First-principles data

When a Pb substitutional on Li in lithium triniobate (Cmcm, no. 63) (1/4 substitution) is calculated with DFT-PBEsol, the lattice constant a is 3.817 Å, the lattice constant c is 8.797 Å, the mean distance from the doped site to its 3 nearest neighbours is 2.303 Å and the change in volume per atom is -0.657 %.

We ran DFT-PBEsol on a Pd substitutional on Ni in NiOTe (P4/nmm, no. 129) (1/8 substitution) and found that its lattice constant a is 3.706 Å, its lattice constant c is 7.655 Å and its change in volume per atom is -0.048 %.